With r2SCAN meta-GGA, we obtain for Ga6Zn4Ag2Sr3 [#139] an E_form of -0.38 eV/atom. Experiment gives LaF3 (P-3c1) a formation enthalpy of -1763.9 kJ/mol. Calculations on lanthanum fluoride [#194] with rev-vdW-DF2 yield an E_form of -4.29 eV/atom. Calculations on BeBaSiO4 [#173] with r2SCAN meta-GGA yield an E_form of -3.19 eV/atom. Calculations on VBiSrO5 [#2] with r2SCAN meta-GGA yield an E_form of -2.53 eV/atom. Calculations on Hg2SrBa3 [#123] with r2SCAN meta-GGA yield an E_form of -0.41 eV/atom. Calculations on BiNi2U2 [#127] with r2SCAN meta-GGA yield an E_form of -0.18 eV/atom. With r2SCAN meta-GGA, we obtain for TiTaP [P-62m] an E_form of -0.90 eV/atom. In the lab, Li2Si2O5 (phase not stated) shows a formation enthalpy of -586.8 kcal/mol (single crystal, 298 K). Calculations on lithium disilicate [#13] with r2SCAN meta-GGA yield an E_form of -2.83 eV/atom. With GGA-PBE, we obtain for rhodium diphosphide [#205] an E_form of -0.53 eV/atom. Calculations on Dion–Jacobson layered perovskite Nb2LaCsO7 with GGA-PBE yield an E_form of -2.83 eV/atom. Calculations on La4Ti3O9S3 [P4/nmm] with r²SCANh yield an E_form of -3.27 eV/atom. Calculations on ScCd3CsTe5 [#160] with r2SCAN meta-GGA yield an E_form of -0.91 eV/atom.